DFT results

We ran DFT-HSE06 on NaAg$_{3}$Cl$_{3}$Br (P4/mmm) (remark: doubtful: it includes the strain energy of another functional's geometry) and found that its energy of mixing from Na4Cl3Br and Ag4Cl3Br in the Pm-3m structure is 0.572 meV/atom.